Computed values

Calculations on MgS$_{2}$ [Pa$\bar{3}$] with DFT (PBEsol) (remark: without LO-TO splitting) yield an ω$_{max}$(Γ) of 491 1/cm.
Calculations on LaMoO4 [C2/c] with HSE06 hybrid DFT (remark: doubtful) yield a calculated electronic band gap of 1.01 eV.
With DFT (PBEsol), we obtain for YZrP$_{2}$ [P4/mmm] a bulk resistivity × MFP, directional mean of 14.28 10⁻¹⁶ Ω m², a bulk resistivity × MFP, basal plane of 14.85 10⁻¹⁶ Ω m², a (ρλ)_c of 13.26 10⁻¹⁶ Ω m², a Poisson's ratio ν$_{H}$ in the Hill approximation of 0.239, an isotropic aggregate V$_{P}$ of 6.516 km s⁻¹ and a polycrystalline shear wave velocity of 3.814 km s⁻¹.
With r2SCAN meta-GGA, we obtain for Tl$_{2}$PtBr$_{2}$Cl$_{4}$ [I4/mmm] a one-third of the trace of the high-frequency dielectric tensor of 4.351 and an isotropically averaged refractive index n(λ → ∞) of 2.086.